At the PBE+D3(BJ) level, CuPt-ordered GaAlAs2 (R3m) shows a volume of 22.9 Å3/atom.
At the PBEsol level, Sc3BN4 (Pm) shows a volume of 11.9 Å3/atom.
According to PBEsol, Pt6CoNiSi8 (Cm) (+3% equibiaxial strain in (001)) has a volume of 14.6 Å3/atom.
According to PET-OMat-S (machine-learned potential), K2Li8TaNbO10 (P1) has a volume of 11.3 Å3/atom.
At the PBE+D3(BJ) level, Ba2AgSb (Fm-3m) (+1% equibiaxial strain in (110)) shows a volume of 35.4 Å3/atom.
According to PBEsol, InGaSb2 (P3m1) (-1% uniaxial strain along [11-20]) has a volume of 31.4 Å3/atom.
At the PW91 level, Sc2InGaO6 (R3) shows a volume of 11.8 Å3/atom.
According to MACE-MPA-0 (machine-learned potential), BaCaTi2O6 (P4mm) has a volume of 12.8 Å3/atom.